Calculated properties

Compound & System & Method & Remark & Result \\
\hline
the gas-phase reaction Si(CH3)3(OCH3) + Si(OH)2(OSiH3)2 → Si(CH3)3(OSi(OH)(OSiH3)2) + CH3OH & second reactant: a molecular model of a geminal silanol; surface modeled: silica & ωB97X-D3(BJ) & - & Si-O distance (new bond in the first product) 1.67 Å; Si-O Mayer bond order (new bond in the first product) 1.02; Hirshfeld charge on the Si at the reaction site in the first product 0.46 e; H-O distance (new bond in the second product) 0.96 Å; H-O Mayer bond order (new bond in the second product) 0.98 \\
a shorted capacitor of polar (Pca21) HfO2 (001) between Re(0001) electrodes & 8 cation planes thick, hcp Re strained to fit the film, abrupt single-domain model, polarization counted from cubic fluorite & LDA on r2SCAN+rVV10 geometries & not checked against measurements; the electrode is strained by up to 5.3% & out-of-plane electric field in the film (negative if it opposes the polarization) 5.4 MV/cm \\
SiGe (F-43m) with N replacing 3.12% of the Ge atoms (7.3×10²⁰ cm⁻³) & ordered alloy at its undoped r2SCAN lattice constants, regularly spaced neutral dopants with local 3m symmetry, without spin-orbit effects & r2SCAN & not checked against measurements; one dopant per cell can't show mixed charge states & number of free carriers per dopant in the host's bands 0.00 \\
amorphous SiO2 with 4.1 OH/nm² & MoOF4 adsorbed on a full inhibitor layer of acetic acid (bound by AcOH + OH* → C2H3O2* + H2O; 3.4 per nm²), less one molecule per cell,, surface cell area 1.45 nm² & transition-state theory on rev-vdW-DF2//r2SCAN+rVV10 & not checked against measurements; one patch of a glass that a learned potential made; the slab has a lower form; with estimated vibrations & Arrhenius activation energy of molecular desorption (400 °C) 0.81 eV; log10 of the rate constant of molecular desorption in s⁻¹ (250 °C) 10.0; log10 of the rate constant of molecular desorption in s⁻¹ (400 °C) 11.8; log10 of the rate constant of molecular desorption in s⁻¹ (550 °C) 12.9 \\
amorphous Si3N4 with surface densities of 4.3 NH2 and 4.3 NH per nm² & MoO2Cl2 adsorbed on a full inhibitor layer of CF3COOH (bound by CF3COOH + NH2* → C2O2F3* + NH3; 3.4 per nm²), cell footprint 1.16 nm², gas pressure set to 10 Pa & transition-state theory on optB88-vdW//r2SCAN+rVV10 & not checked against measurements; one patch of a glass that a learned potential made; the slab has a lower form; with estimated vibrations & log10 of the equilibrium fractional coverage by the intact molecule, ignoring reactions (400 °C) -7.5 \\
InGaZnO4 (amorphous, low density, 4.75 g/cm³) & 14 non-hydroxyl O atoms (those within 4 Å of the defect) at interstitial H (charge +1; as a hydroxyl; nearest metals Zn at 2.4 Å, Zn at 2.4 Å, Ga at 2.7 Å, In at 2.9 Å and Zn at 3.4 Å) & r2SCAN & not checked against measurements; a learned potential made the glass; without the cell's charged background, about 0.2 eV higher per unit of positive charge & mean initial-state O 1s binding-energy shift (relative to the same atoms without the defect) 0.15 eV \\
otherwise H-covered Si(001)-2×1, with one P atom in the nearest like top site that isn't bonded to the site & reaction Cl* + H* → HCl(g) (recombinative desorption) at the two atoms of one dimer (Si-Cl and Si-H), no H on P, 2.36 nm² cell & rev-vdW-DF2//r2SCAN+rVV10 & not checked against measurements; a bare dimer is flat rather than buckled in some state & reaction energy (to the separated products) 2.79 eV; reaction energy (to the adsorbed products, before desorption) 2.73 eV; desorption energy of the gaseous product 0.06 eV \\
Mg-doped monoclinic ZrO2 (P21/c) with Mg on 3.12% of cation sites and charge-compensating vacancies on 1.56% of O sites & on a (111) polar-phase template at +2% epitaxial strain, in its own energetically favored orientation, one Zr31MgO63 quasirandom configuration & HSE06 on r2SCAN+rVV10 geometries & not checked against measurements & energy relative to the polar Pca21 film -13.2 meV per formula unit \\
the gas-phase dissociative electron attachment e⁻ + 4-MeC6H4NH2 → C7H7 (SMILES Cc1cc[c]cc1) + NH2⁻ & parent molecule: 4-methylaniline & CCSD(T)//ωB97X-D3(BJ) & not checked against measurements & thermochemical threshold energy at 0 K 3.68 eV \\
the aqueous cleavage of the Ge-Ge bond of GeH2(OH)-GeH3 (a cluster model of germanium) by water & 3 further explicit waters, in pure water, direct path with no adduct & B3LYP-D4/C-PCM & this method missed its lab check; ωB97M-V's barriers for Ge and SiGe are far above those from measured etch rates & Gibbs energy rise at 25 °C (between the two points that set ωB97M-V's barrier) 152.8 kJ/mol \\
substrate-free HfO2 film with a thickness of 8 cation layers, cut parallel to the (011) plane of the polar Pca21 crystal & polar axis ∥ c, bare, relaxed in-plane cell, as-cut areas, +/− faces defined by as-cut P & HSE06 on r2SCAN+rVV10 geometries & not checked against measurements; the film left that phase as it relaxed, and what it became depends on the search; the k-mesh can miss a band edge & ionisation energy (polarization's positive face) 7.58 eV; ionisation energy (polarization's negative face) 7.58 eV; electron affinity (polarization's positive face) 1.77 eV; electron affinity (polarization's negative face) 1.77 eV; theoretical band gap (counting any surface states) 5.81 eV \\
ZB Al0.67Sc0.33N containing 2.08% magnesium and 2.08% titanium (cation basis) & stress-free, Al30Sc16TiMgN48 SQS supercell, one configuration & r2SCAN+rVV10 & - & mean Bader charge of Al 2.48 e; mean Bader charge of Sc 1.86 e; mean Bader charge of Mg 1.69 e; mean Bader charge of Ti 2.02 e; mean Bader charge of N -2.25 e \\